DFT results

AlAs3Ga3N in Pm
functional: GGA-PBE
remark: doubtful: it includes the strain energy of another functional's geometry
alloy formation enthalpy from the Pm parent compounds Ga3AlN4 and Ga3AlAs4: 186.1 meV/atom